Task: estimate the r2SCAN+SOC result for Ca4Pt3 in R-3m.
Answer: density of states within about 0.2 eV of the Fermi level 0.327 states/eV per atom

Task: estimate the PBEsol result for the (110) surface of Y3Ru2Ni in P4/mmm (9.5 Å film).
Answer: density of states within about 0.2 eV of the Fermi level 0.868 states/eV per atom

Q: What does HISS give for the (100) surface of SrAg2GeSi in I4mm (4.4 Å film)?
A: The density of states within about 0.2 eV of the Fermi level is 0.468 states/eV per atom.

Task: estimate the HSE03 result for the ZrCd3 (111) surface in Pm-3m (7.5-Å-thick slab).
Answer: density of states within about 0.2 eV of the Fermi level 0.851 states/eV per atom